crystal & symmetry & case & functional & remark & result \\
\hline
amorphous In-Ga-Zn oxide (In:Ga:Zn = 1:3:2) & - & O atom (bonded to 2 In, 1 Ga and 1 Zn; 3.13 Å from the defect) at an O vacancy (charge +2; the missing O was bonded to 2 In and 1 Zn; nearest metals In at 2.2 Å, In at 2.5 Å, Zn at 2.7 Å, Ga at 3.4 Å and Ga at 3.5 Å) & LAK on r2SCAN geometries & such values missed their lab check; a learned potential made the glass; includes a lasting rearrangement of the glass & quadrupole coupling C_Q of ¹⁷O -3.29 MHz \\
aqueous [GeCl$_{3}$(OH)$_{3}$]²⁻ ion & - & octahedral, singlet & B3LYP-D4/C-PCM with no outer waters & - & highest harmonic wavenumber 3791 cm-1 \\
aqueous cleavage of the Si-N bond of Si(NH2)2-NH in the ring Si(NH2)2NH(SiH2NH)2 (a cluster model of silicon nitride) by HF with H3O⁺ & - & 3 further explicit waters, etchant at 1 mol/L, its parts already together, associative path & ωB97M-V/SMD//B3LYP-D4 & this method missed its lab check; probably overstates the barrier, as another protonated group would leave first; another path, with a much lower barrier, may be taken instead; ωB97M-V's Si-N barriers are far below those from measured etch rates & gas-phase electronic part of the Gibbs energy barrier at 25 °C 97.0 kJ/mol; continuum solvation part of the Gibbs energy barrier at 25 °C -63.6 kJ/mol; zero-point part of the Gibbs energy barrier at 25 °C -12.8 kJ/mol; thermal enthalpy part of the Gibbs energy barrier at 25 °C -4.2 kJ/mol; entropic (-TΔS) part of the Gibbs energy barrier at 25 °C 9.1 kJ/mol \\
(3-aminopropyl)triethoxysilane adsorbed on bare TiN(100) & - & coverage 0.56 per nm², intact & vdW-DF2 & - & shortest bond from adsorbate N to surface Ti 2.37 Å \\
gas-phase reaction CH3CH(OH)CH2NCH2 → CH3CH(CH2)OH + CH2N & - & - & optB88-vdW//PBE0-D3(BJ) & not checked against measurements & reaction enthalpy at 298 K 305.0 kJ/mol \\
adsorbed Ti(CH$_{3}$)Br$_{3}$ + adsorbed H → adsorbed TiBr$_{3}$ + adsorbed CH$_{4}$ on Al-terminated Al$_{3}$Ti(110) & - & - & harmonic transition-state theory on RPBE//rev-vdW-DF2 & the program warned about an electronic state & log10 of the backward rate constant in s⁻¹ (300 °C, per site at unit coverages) -2.2 \\
AlCTi$_{2}$ MAX phase & - & (10-10) top surface, current in that plane and perpendicular to [-12-10], single crystal with fully diffuse surfaces & r2SCAN + a Boltzmann size-effect model & not checked against measurements; its bulk resistivity comes from a calculation that missed its lab check & square-wire resistivity at 295 K (5 nm wide) 83.9 μΩ cm; square-wire resistivity at 295 K (10 nm wide) 61.7 μΩ cm; square-wire resistivity at 295 K (20 nm wide) 48.1 μΩ cm \\
O interstitial in amorphous In-Zn-O (In:Zn = 1:2) & - & at a site where it rests at charge 0 as a peroxide ion, with O bonded to Zn at 1.97 Å, In at 2.09 Å, and O bonded to Zn at 2.06 Å, Zn at 2.12 Å, Zn at 2.18 Å & r2SCAN & a learned potential made the glass; not checked against measurements, and a related check on crystals missed; a single hole may be bound too weakly; one site in one model; a lower form of another sort isn't counted & effective correlation energy U -0.22 eV \\
interstitial O near the interface of amorphous Al2O3 on amorphous InGaZn4O7 & - & 7.0 Å into the amorphous InGaZn4O7 from interface 2, bonded to 1 In + 3 Zn at charge +2, bonded to 1 Ga + 2 In + 1 Zn at charge -2 & HSE06 & one site in one model; the defect moves or rebonds away from this site & net spin moment (charge state 0) 0.00 μB; length of the O atom's shortest bond, to Zn (charge state 0) 1.926 Å; intrinsic atomic orbital (IAO) charge of the O atom (charge state 0) -1.25 e \\
amorphous HfO$_{2}$ surface bearing 6.7 OH groups per nm² & - & reaction O-H* + HfCl4 → O-HfCl3* + HCl at a full inhibitor layer of trimethoxy(phenyl)silane (bound by SiPh(OMe)3 + H* → SiC8H11O2* + CH4O; 2.5 per nm²), 1.19 nm² cell & r2SCAN+rVV10 & not checked against measurements; one patch of a glass that a learned potential made; other bonds change too & reaction energy (from the separated reactants to the adsorbed products) 0.16 eV; reaction energy (from the separated reactants to the separated products) 0.29 eV \\
Mo & Im-3m & (5 4 -1) surface, unreconstructed, vicinal to (110) & PBEsol & not checked against measurements & work function 4.47 eV \\
(Mg, V)-codoped w-AlN with Mg on 16.7% and V on 8.33% of cation sites & - & stress-free, one quasi-random Al36Mg8V4N48 cell, uniform polarization reversal through the layered hexagonal structure & HSE06 on r2SCAN+rVV10 geometries & not checked against measurements & switching barrier 155.8 meV per formula unit \\
reaction SnHI(g) + e⁻ → SnH⁺(g) + I⁻(g) + e⁻ & - & - & CCSD(T)//ωB97X-D3(BJ) & not checked against measurements & thermochemical threshold energy at 0 K 6.99 eV \\
tetragonal (P4mm) KNbO$_{3}$(001) sandwiched between short-circuited V(001) electrodes & - & 17 cation planes thick, ending in NbO2, bcc V strained to fit the film, abrupt single-domain model & r2SCAN+rVV10 & not checked against measurements; the electrode is strained by up to 5.8%; sensitive to spin; carriers spilled into the film in r2SCAN+rVV10, so barriers and fields reflect a pinned band edge, not the interface & out-of-plane electric field in the film (negative if it opposes the polarization) -2.3 MV/cm \\
adsorbate-free Rh (111) facet & - & C atom (bonded to 3 H and N; one of 2 alike) of intact adsorbed HNMe2, coverage 1.01 per nm² & PBEsol ΔSCF on r2SCAN+rVV10 geometries & its lab check passed, but had no case like this & core-level C 1s binding energy (from the Fermi level, calibrated to one measured line) 285.40 eV \\
cyclo[CH(CH3)CH2CH2CH2CH2] adsorbed on Si-terminated ZrSi2(021) (axes c < a < b) & - & - & optB88-vdW//rev-vdW-DF2 & the same calculation in rev-vdW-DF2 missed its lab check on binding energies & harmonic free energy of adsorption at 10 Pa (200 °C) 0.61 eV; harmonic free energy of adsorption at 10 Pa (300 °C) 0.86 eV; harmonic free energy of adsorption at 10 Pa (400 °C) 1.10 eV \\
bare (111) face of copper & - & tetrakis(dimethylamido)hafnium adsorbed on a full inhibitor layer of methanesulfonic acid (bound by MeSO3H → CH3SO3* + ½ H2; 5.4 per nm²), less one molecule per cell,, 1.48 nm² cell & transition-state theory on optB88-vdW//r2SCAN+rVV10 & not checked against measurements; the inhibitors move aside, over an unknown barrier; the reference layer relaxed to a lower form; with estimated vibrations & Arrhenius activation energy of molecular desorption (250 °C) 1.45 eV; log10 of the rate constant of molecular desorption in s⁻¹ (150 °C) 5.0; log10 of the rate constant of molecular desorption in s⁻¹ (250 °C) 8.3; log10 of the rate constant of molecular desorption in s⁻¹ (350 °C) 10.5 \\
gas-phase dipolar dissociation e⁻ + Rh(CO) → CO⁺ + Rh⁻ + e⁻ & - & - & B2GP-PLYP-D3(BJ)//ωB97X-D3(BJ) & not checked against measurements; an atom's spin-orbit lowering may be too small & thermochemical threshold energy at 0 K 15.40 eV \\
bare Ru(0001) & - & ordered monolayer of the carboxylic acid C13H23F3O2 (R-COOH → RCOO* + ½ H2, R = 12,12,12-trifluorododecyl), 3.17 molecules per nm², 1 per cell & BEEF-vdW on rev-vdW-DF2 geometries & not checked against measurements & reaction energy per molecule (from the uncoated surface and the gas, negative if favourable) -1.81 eV; work function of the uncoated surface 5.23 eV \\
Lu-doped wurtzite GaN with Lu on 16.7% of cation sites & - & (0001) film at +2% biaxial strain, one quasi-random Ga40Lu8N48 cell & r2SCAN+rVV10 & this method missed its lab check & optical permittivity perpendicular to c 5.78; optical permittivity along c 5.83 \\
RuAl(110) (clean surface) & - & Ti atom (bonded to 4 N, and to Al of the surface) of intact adsorbed Ti(NMe2)4, coverage 1.00 per nm² & RPBE ΔSCF on r2SCAN+rVV10 geometries & its lab check passed, but had no case like this; its calibration, in a metal, may not carry over; less sure for a transition metal in a compound & core-level Ti 2p3/2 binding energy (from the Fermi level, calibrated to one measured line) 455.06 eV \\
H_i near the a-HfO$_{2}$/a-In$_{3}$GaZn$_{2}$O$_{8}$ interface & - & 3.0 Å into the amorphous In3GaZn2O8 from interface 1, bonded to 1 O at charge +1, bonded to 1 Hf + 1 Zn at charge -1 & r2SCAN & one site in one model; shallow levels aren't counted & stable charge across the gap of amorphous In3GaZn2O8 1 e \\
Sc-doped wurtzite GaN with Sc on 50% of cation sites & - & (0001) film at +3% biaxial strain, one quasi-random Ga24Sc24N48 cell, single domain & r2SCAN+rVV10 & - & clamped-ion piezoelectric constant e33 -0.49 C/m²; internal-strain part of the piezoelectric constant e33 4.75 C/m²; clamped-ion elastic constant C33 301 GPa \\
surface decomposition of SiI$_{4}$* to SiI$_{3}$* + I* on the Si termination of tetragonal-phase MoSi$_{2}$(112) & - & - & optB88-vdW//rev-vdW-DF2 & the same calculation in rev-vdW-DF2 missed its lab check; an adsorbate has partly split; the saddle is mainly another motion than the bond's breaking & activation barrier from the adsorbed reactant 0.61 eV \\